Calculations on an O atom (bonded to 2 Ga and 1 Zn; 2.68 Å from the defect) at an O vacancy holding two H (charge 0; as two H on metals; the missing O was bonded to 2 In, 1 Ga and 1 Zn; nearest metals In at 2.1 Å, Zn at 2.2 Å, Ga at 2.3 Å, In at 2.6 Å and Zn at 3.0 Å) in InGaZnO4 with an amorphous structure with r²SCAN (remark: not checked against measurements; a learned potential made the glass; with the core hole its sign may differ) yield an initial-state oxygen 1s core-electron binding energy minus its mean value in the film without defects of 0.29 eV and a change in the atom's initial-state O 1s binding energy on introducing the defect of -0.31 eV.